Computed values

DFT (r2SCAN) run on MgHf2In3 (#65) finished: elastic tensor component C11 = 153 GPa, elastic tensor component C12 = 56.8 GPa, elastic tensor component C13 = 73.0 GPa, elastic tensor component C22 = 162 GPa, elastic tensor component C23 = 50.1 GPa, elastic tensor component C33 = 137 GPa
DFT (r2SCAN) run on CsLiFeS2 (#67) finished: elastic tensor component C11 = 66.0 GPa, elastic tensor component C12 = 20.1 GPa, elastic tensor component C13 = 16.0 GPa, elastic tensor component C22 = 49.2 GPa, elastic tensor component C23 = 15.5 GPa, elastic tensor component C33 = 62.4 GPa
r2SCAN+rVV10 run on Sr2CeThAs4 (#10) finished: elastic tensor component C44 = 47.5 GPa, elastic tensor component C55 = 47.4 GPa, elastic tensor component C66 = 42.4 GPa, elastic tensor component C15 = -15.7 GPa, elastic tensor component C25 = 15.6 GPa, elastic tensor component C35 = 0.1 GPa
r2SCAN+rVV10 run on C16H8S3 (#31) finished: elastic tensor component C11 = 49.6 GPa, elastic tensor component C12 = 10.2 GPa, elastic tensor component C13 = 6.6 GPa, elastic tensor component C22 = 19.1 GPa, elastic tensor component C23 = 7.6 GPa, elastic tensor component C33 = 18.1 GPa